The initial uptake of tetrakis(dimethylamido)hafnium after the inhibitor trimethoxy(propyl)silane (100 Pa; a full layer wherever it stays) on non-crystalline WO3 bearing 4.1 surface OH per nm² to mimic the native oxide of W metal in comparison with non-crystalline HfO2 bearing 6.7 surface OH per nm² (gas-phase precursor at a pressure of 10 Pa) was studied in transition-state theory on HSE06-D3(BJ)//r2SCAN+rVV10 (no better than guessing on published processes) (remark: r2SCAN+rVV10 missed its lab check on sticking probabilities; first steps on ideal surfaces, not a film's selectivity; one patch of a glass that a learned potential made; the limits are for a further step that takes 1 s or no time; this approach missed its lab check on selectivity; uptake on oxidised W is rough), where its lower limit of log10 of the uptake rate on oxidised W over that on HfO2 (150 °C) equals 1.8 and its upper limit of log10 of the uptake rate on oxidised W over that on HfO2 (150 °C) equals 13.8.